First-principles data

crystal & symmetry & system & functional & remark & result \\
\hline
the gas-phase reaction Li(OH) → Li + OH & - & - & a collision-limit estimate on ωB97M(2)//PBE0-D3(BJ) & not checked against measurements & log10 of an upper bound on the high-pressure rate constant in s⁻¹ at 200 °C -30.7; log10 of an upper bound on the high-pressure rate constant in s⁻¹ at 300 °C -22.6; log10 of an upper bound on the high-pressure rate constant in s⁻¹ at 400 °C -16.9 \\
MgCp2 adsorbed on a free monolayer of MoS2, with one top S in 16 missing & - & molecular adsorption, coverage 0.72 nm⁻² & rev-vdW-DF2//r²SCAN+rVV10 & not checked against measurements & electronic adsorption energy ΔE_ads, exothermic negative -0.52 eV \\
Zr5Pd9P7 (zirconium palladium phosphide) & No. 38 & crystal structure from r2SCAN, cell edges a, c, b in order of increasing length & r²SCAN + Boltzmann transport with a constant mean free path & this method missed its lab check; a component's sign depends on the scattering that is assumed & initial slope dρ_H/dB of the ordinary Hall resistivity for B ∥ a at 295 K (negative if electron-like) 3.97 ×10⁻¹⁰ m³/C; ordinary low-field Hall coefficient R_H for B ∥ b at 295 K (negative for electrons) -0.784 ×10⁻¹⁰ m³/C; initial slope dρ_H/dB of the ordinary Hall resistivity at 295 K for B ∥ c (negative if electron-like) 39.0 ×10⁻¹⁰ m³/C; orientationally averaged weak-field ordinary Hall coefficient at 295 K 14.1 ×10⁻¹⁰ m³/C \\
Cu3Au-type TaIr3 & - & - & LAK & not checked against measurements & ρ₀λ product (constant mean free path approximation) 14.6 ×10⁻¹⁶ Ω m² \\